Computed values

Mo3Si (space group #223), interstitial manganese (Mn(i)) diffusion; optB86b-vdW on r2SCAN geometries; magnetic moment of Mn (at the transition state) 0 μB
ScAl (space group Pm-3m), Mn migration by the vacancy mechanism, on Al's site, paired with a vacancy of Al; PBEsol on r2SCAN geometries; magnetic moment of Mn (in the lowest state) 0 μB
Mo (space group #229), Mn-Mn pair (Mn on Mo's site), 108 sites, pair separation 4.48 Å, site-to-site distance 4.46 Å, 2 host atoms adjacent to both, ferromagnetic (parallel) spins; r2SCAN (remark: the functionals find different magnetic states; this functional magnetizes the host in some of these cells, perhaps spuriously); magnetic moment of Mn 3.44 μB